Task: estimate the PBEsol on rescaled r²SCAN geometries result for a free-standing 0.73 nm thick (100) film of PtAl [P213] (6 atomic layers, both faces Al/Pt-terminated and cut 0.92 Å above the next Al/Pt layer, with 4.2 O atoms/nm² adsorbed in an ordered layer on the top face) (remark: not checked against measurements).
Answer: oxygen adsorption energy ΔE_ads per adatom (referenced to ½ O₂, negative if favorable, without zero-point correction) -2.74 eV